Mo<sub>2</sub>WS<sub>2</sub>Se<sub>4</sub> (space group Cm, #8) (+1.2% [010] uniaxial strain) was studied in rVV10, where its lowest optical phonon at the zone centre (negative if imaginary) equals 89.38 cm⁻¹.